We ran PBEsol on r2SCAN geometries on the mean line of the regular N atoms inside the electrode in a stack of sandwich of non-crystalline ZrO₂ between TiN(001) slabs (oxygen content raised by 5.2 atoms per nm²) (remark: one small model of the interface) and found that its std. dev. over atoms of the initial-state N 1s BE shift is 0.04 eV.
When the mean line of the regular N atoms inside the GaN in a stack of Si₃N₄/GaN (polar faces) is calculated with PBEsol on HSE06 geometries (remark: one small model of the interface), the std. dev. over atoms of the initial-state N 1s BE shift is 0.08 eV.